Calculated properties

* clean Mo(110), O atom (bonded to C and Ti) of intact adsorbed Ti(OiPr)4, at a coverage of 0.65/nm²: PBEsol ΔSCF on r2SCAN+rVV10 geometries (remark: its lab check passed, but had no case like this; the hole is probably overscreened in this small cell; a charge-transfer final state, so the main line may lie higher) core-level O 1s binding energy (from the Fermi level, calibrated to one measured line) 531.66 eV
* Mo3Si in Pm-3n, cubic, Ti(i): PBEsol on r2SCAN geometries (remark: not checked against measurements; it pushes an atom of Mo off its site) solution energy (against bulk Ti) 6.57 eV
* 2H-MoSe2 (P63/mmc) substitutionally doped with iodine to 3.2×10²⁰ cm⁻³ (1% of the selenium sites), layered bulk, periodic dopants (q = 0), undoped r2SCAN+rVV10 cell, w/o SOC: LAK on r2SCAN+rVV10 geometries (remark: not checked against measurements; its carriers are neither clearly free nor bound) energy of the conduction valley at 0.25 of the way from K to H relative to the band edge (undoped host) 0.172 eV, depth of the valence valley at K below the valence band edge (undoped host) 0.315 eV, change on doping in the depth of the valence valley at K below the valence band edge -0.009 eV
* 4H-SiC in P63mc, B on C's site next to S on C's site, in its lowest form at each charge: HSE06 hybrid DFT (remark: not checked against measurements) change in formation energy at a hydrostatic volume change of -1.5% (charge 0) 328 meV, change in formation energy at a hydrostatic volume change of +1.5% (charge 0) -322 meV, change in formation energy at -2% biaxial strain in the (001) plane (charge 0) 808 meV, change in formation energy at +2% biaxial strain in the (001) plane (charge 0) -820 meV, change in formation energy at -1% strain under uniaxial stress along [100] in the most favourable orientation (charge 0) 148 meV, change in formation energy at +1% strain under uniaxial stress along [100] in the most favourable orientation (charge 0) -173 meV
* HfCp(NMe2)3 adsorbed on hydroxylated wurtzite ZnO(0001), with 5.6 bridging OH per nm², undissociated, 0.92 molecules/nm²: ωB97M-V//r2SCAN+rVV10 (remark: not checked against measurements; partly dissociated, with a bond stretched by over 18%; the slab has an unscreened polarization field; a bond of the surface opens) adsorption energy (negative if bound) -2.45 eV
* diamond cubic Si in Fd-3m, Se on Si's site next to Se on Si's site, charge +1, spin 1/2, about D3d symmetry, nucleus: Si with 4 Si at 2.35 to 2.36 Å, 4.41 Å from the atom with the most spin, mean of 6 alike: PBEsol on HSE06 geometries (remark: probably depends on the cell's size; sensitive to the k-mesh) net spin on the atom (in its Voronoi cell) 0.002 electrons
* atomic hydrogen adsorbed as a layer on Al-terminated Ni2Al3(10-11), surface cell area 1.21 nm²: rev-vdW-DF2 (remark: lies above a mixture of thinner and denser layers in rev-vdW-DF2) work function (6.6 per nm²) 4.89 eV, work function (8.3 per nm²) 4.38 eV, mean Bader charge per adsorbate (8.3 per nm²) -0.80 e
* gaseous W(CO)4(CNMe), name: tetracarbonyl(methyl isocyanide)tungsten: binary-encounter-Bethe (BEB) theory on G0W0 levels//ωB97X-D3(BJ) (remark: not checked against measurements) total electron-impact ionization cross section at 50 eV 24.4 Å², total electron-impact ionization cross section at 70 eV 26.1 Å², total electron-impact ionization cross section at 100 eV 25.8 Å², total electron-impact ionization cross section at 200 eV 21.1 Å², total electron-impact ionization cross section at 500 eV 12.8 Å², total electron-impact ionization cross section at 1000 eV 7.83 Å²
* a-InGaZnO (In:Ga:Zn = 3:2:1), Zn atom (with a share of the trapped electrons; neighbours O at 1.94, 2.04 and 2.21 Å; nearest metal Ga at 2.51 Å; 1.56 Å from the defect) at an O vacancy (charge 0; the missing O was bonded to 1 Ga and 3 Zn; nearest metals Zn at 1.6 Å, Ga at 1.7 Å, Zn at 2.3 Å, Zn at 2.5 Å and In at 3.2 Å): LAK on r2SCAN geometries (remark: such values missed their lab check; a learned potential made the glass; the sign means little, as η is near 1) quadrupole coupling C_Q of ⁶⁷Zn 21.5 MHz, field-gradient asymmetry η 0.89
* gaseous Mg(SiMe3)Cl, name: chloro(trimethylsilyl)magnesium: binary-encounter-Bethe (BEB) theory on Hartree-Fock orbitals with an ωB97M-V threshold (remark: not checked against measurements) total electron-impact ionization cross section at 70 eV 18.2 Å², total electron-impact ionization cross section at 100 eV 17.2 Å², total electron-impact ionization cross section at 200 eV 13.1 Å², total electron-impact ionization cross section at 500 eV 7.39 Å², total electron-impact ionization cross section at 1000 eV 4.41 Å²
* amorphous oxide of In and Ga in the atomic ratio 3:1, O atom (bonded to 1 In and 2 Ga; to 2 In and 2 Ga without the defect; 3.65 Å from the defect) at an O vacancy holding two H (charge +2; as one H on metal and a hydroxyl; the missing O was bonded to 3 In and 1 Ga; nearest metals Ga at 2.0 Å, In at 2.1 Å, In at 2.2 Å, In at 2.4 Å and In at 3.6 Å): HSE06 on r2SCAN geometries (remark: such values missed their lab check; a learned potential made the glass; the sign means little, as η is near 1) quadrupole coupling C_Q of ¹⁷O 4.52 MHz
* SiH2I2 adsorbed on the clean Al(111) surface, undissociated, 0.91 molecules/nm²: r2SCAN+rVV10 (remark: this method missed its lab check) adsorption energy (negative if bound) -1.39 eV